Simulation summary

Within r²SCAN, the Ga4SnO7 (210) surface (Pmn21) is found to have a specific surface energy of 0.79 J m-2.
alpha-Ta3Ge was studied in r²SCAN, where its average volume per atom equals 17.3 A^3/atom.